Computed values

an isolated pair of neutral P and Se atoms (lowest electronic state found, spin-unrestricted) was studied in scalar-relativistic r2SCAN, where its expectation value of S² (0.5 Å apart) equals 3.75, its expectation value of S² (0.6 Å apart) equals 3.75, its expectation value of S² (0.7 Å apart) equals 0.80, its expectation value of S² (0.8 Å apart) equals 0.77, its expectation value of S² (0.9 Å apart) equals 0.77 and its expectation value of S² (1 Å apart) equals 0.76.
The reaction [C2H5O]* + Ru(EtCp)2 → EtCp* + [C2H5O]Ru(EtCp) (Ru(EtCp)2 = bis(ethylcyclopentadienyl)ruthenium) at a full inhibitor layer of ethanol (bound by EtOH → C2H5O* + ½ H2; 6.7 per nm²), less one molecule per cell, on bare W(110) (1.48 nm² cell) was studied in optB88-vdW//r2SCAN+rVV10 (remark: not checked against measurements; an inhibitor lifts off the surface, over an unknown barrier; includes a rearrangement of the surface; the reference layer relaxed to a lower form; the top may be a constrained point on the way into the layer), where its transition-state energy (relative to the separated reactants) equals 2.45 eV.
Within HSE06 ΔSCF on r2SCAN+rVV10 geometries, a C atom (bonded to 3 H and C) of intact adsorbed EtSH on amorphous InGaZnO4 with 6.9 OH per nm² (coverage 0.86 per nm²) (remark: not checked against measurements; one small patch, and a learned potential made the glass; the surface is metastable, as it has a lower form) is found to have a core-level C 1s binding-energy shift (relative to C bonded to 3 H and C in gaseous EtSH) of -0.39 eV.
Within RPBE ΔSCF on r2SCAN+rVV10 geometries, a C atom (bonded to 2 H, N and C; one of 2 alike) of intact adsorbed HNEt2 on bare NiSi(010), in the setting Pnma, whose b is the shortest axis (coverage 0.89 per nm²) (remark: not checked against measurements; the thin slab distorts; the surface is metastable, as it has a lower form) is found to have a core-level C 1s binding-energy shift (relative to C bonded to 2 H, N and C in gaseous HNEt2, after adding the adsorbate-free surface's work function) of -0.37 eV.
(Sb, N) co-doped anatase TiO2 (2 Sb_Ti + 2 N_O in 8 f.u.) (most stable configuration found, fully relaxed, Pm symmetry, ideal anatase axes, a ≤ b) was studied in DFT (PBEsol) (remark: not checked against measurements), where its lattice constant a equals 3.772 Å, its lattice constant b equals 3.819 Å, its lattice constant c equals 9.957 Å and its volume per formula unit equals 35.86 Å³.
Within transition-state theory on optB88-vdW//r2SCAN+rVV10 (no better than guessing on published processes), the initial uptake of tetrakis(dimethylamido)titanium after the inhibitor (dimethylamino)trimethylsilane (100 Pa; a full layer wherever it stays) on clean Ru(0001) vs. a-Si3N4 bearing 4.3 NH2/nm² and 4.3 NH/nm² (p_precursor = 10 Pa) (remark: r2SCAN+rVV10 missed its lab check on sticking probabilities; first steps on ideal surfaces, not a film's selectivity; one patch of a glass that a learned potential made; the limits are for a further step that takes 1 s or no time; the slab has a lower form; this approach missed its lab check on selectivity; uptake on Ru(0001) may be too high) is found to have a lower limit of log10 of the uptake rate on Ru(0001) over that on Si3N4 (150 °C) of -15.9, a lower limit of log10 of the uptake rate on Ru(0001) over that on Si3N4 (250 °C) of -13.4, a lower limit of log10 of the uptake rate on Ru(0001) over that on Si3N4 (350 °C) of -11.7, a upper limit of log10 of the uptake rate on Ru(0001) over that on Si3N4 (150 °C) of -10.3, a upper limit of log10 of the uptake rate on Ru(0001) over that on Si3N4 (250 °C) of -8.8 and a upper limit of log10 of the uptake rate on Ru(0001) over that on Si3N4 (350 °C) of -7.8.
Within ωB97M-V//ωB97X-D3(BJ), gaseous ReOBr (name: bromooxorhenium) is found to have a Re 5d share of the orbital emptied by vertical ionization of 63 %, a Re 6s share of the orbital emptied by vertical ionization of 33 % and a root-mean-square radius of the orbital emptied by vertical ionization of 1.4 Å.
Si(CH3)(OC(CH3)(CHC(CH3)(O)))* → SiOC(CH3)(CHC(CH3)(O))* + CH3* on Ir(111) was studied in rev-vdW-DF2 (remark: not checked against measurements), where its reaction energy (each species adsorbed separately) equals 0.69 eV.
Lu,Ta-codoped polar orthorhombic ZrO2 (Pca2₁) with 12.5% Lu and 12.5% Ta on the cation sites (stress-free, one Zr24Lu4Ta4O64 SQS, homogeneous ferroelectric reversal along the tetragonal-mediated path) was studied in r2SCAN meta-GGA (remark: not checked against measurements), where its switching barrier equals 37.0 meV per formula unit, its energy of the reversed state relative to the start, with the dopants left in place equals -1.0 meV per formula unit and its spontaneous polarization (half the charge switched along c) equals 51.1 μC/cm².
Within rev-vdW-DF2//r2SCAN+rVV10, MoCl5 adsorbed on alpha-cristobalite SiO2(101) with 4.9 surface hydroxyls per nm² present as single silanols (in-plane cell area 1.63 nm²) (remark: not checked against measurements; includes a surface proton's move) is found to have a molecular adsorption energy (negative if bound) of -0.86 eV.
Within r2SCAN on r2SCAN+rVV10 geometries, a surface O atom (bonded to 2 Hf, and to Zr of the adsorbate; accepting an H bond from O; 0.7 Å below the adsorbate-free surface's top heavy atom) beside reacted ZrCl4 (split into Cl3Zr (on Hf and O) and Cl (on Hf)) on hydroxylated monoclinic HfO2(-111) surface (2.3 terminal OH/nm², 2.3 bridging OH/nm²) (θ = 0.76 nm⁻²) (remark: other products may be lower) is found to have a Bader charge of O (ground state) of -1.30 e and a Bader charge of O (with the core hole, counting its charge) of -0.80 e.
The reaction [C2H2N3]H* + HfCp(NMe2)3 → [C2H2N3]Hf(C5H5)(NMe2)2* + HNMe2 (HfCp(NMe2)3 = (cyclopentadienyl)tris(dimethylamido)hafnium) at a full inhibitor layer of 1,2,4-triazole (bound by triazole → C2H3N3*; 3.8 per nm²) on bare Ru(0001) surface (1.57 nm² slab cell, gas phase at 10 Pa) was studied in transition-state theory on r2SCAN+rVV10 (remark: not checked against measurements; with estimated vibrations), where its log10 of the prefactor of the reaction from the adsorbed state in s⁻¹ (250 °C) equals 8.4 and its log10 of the rate constant of the reaction from the adsorbed state in s⁻¹ (250 °C) equals -6.7.